According to rVV10, CrIrTe (chromium iridium telluride) (space group Cmcm, no. 63) (under 6 GPa pressure) has a computed band gap of 0.00 eV.
According to DFT-HSE06, HfTa2W8 (space group C2/m) (+1.5% uniaxial strain along [001], other dimensions held) has a computed band gap of 0.00 eV.
According to DFT-HSE06, SrCaV2O7 (strontium calcium vanadium oxide) (space group C2, no. 5) has a computed band gap of 5.00 eV.
At the DFT-r2SCAN level, A15 Nb3Ge (space group Pm-3n) shows a computed band gap of 0.00 eV. In the lab, Nb3Ge (Pm-3n) shows a band gap of 0 eV (A15, a metal, no gap).